Simulation summary

Crystal, Symmetry, Method, Remark, Result
Zn2GeO3, Pma2, r²SCAN, -, mass per unit volume 5.06 g/cm^3; decomposition energy ΔEd (compound minus competing phases) 165 meV per atom; cohesion energy 3.96 eV atom⁻¹
Ni3Ga2Sb4, P21/m, r²SCAN+rVV10, -, mass per unit volume 7.94 g/cm^3; cohesion energy 3.80 eV atom⁻¹; density of states at the Fermi energy 0.343 per eV per atom
rhombohedral GaCl₃, "R3̄c, No. 167", r²SCAN, -, compression modulus 41 GPa
tetragonal SnRhMn₂, "I4̄m2, No. 119", r²SCAN, -, mass per unit volume 8.77 g/cm^3; decomposition energy ΔEd (compound minus competing phases) -18 meV per atom; cohesion energy 4.14 eV atom⁻¹; density of states at the Fermi energy 0.41 per eV per atom
monoclinic TiGa₂CoO₆, "C2/c, No. 15", r²SCAN+U, -, net magnetization 0.00 Bohr magnetons per atom
orthorhombic Pt₃ZnO₄(021) surface, "Cmmm, No. 65", r²SCAN, -, specific surface energy 1.10 J m-2
orthorhombic CoTa₃B₄, "Amm2, No. 38", r²SCAN, -, net magnetization 0.00 Bohr magnetons per atom
tetragonal ZrOS, -, HSE06, -, calculated energy gap 1.66 eV
rhombohedral InTl₇O₁₂, "R3̄, No. 148", r²SCAN, -, net magnetization 0.00 Bohr magnetons per atom
rhombohedral Al₂NiSiO₆(202̄5) surface, "R3, No. 146", r²SCAN, may be polar, specific surface energy 1.77 J m-2
monoclinic Mn₃Li₈Ge₄O₁₅, "Cm, No. 8", r²SCAN+U, -, mass per unit volume 3.72 g/cm^3; decomposition energy ΔEd (compound minus competing phases) 52 meV per atom
tetragonal VSnMnO₆, "P4₂nm, No. 102", r²SCAN+U+rVV10, -, calculated Eg (direct) 0.99 eV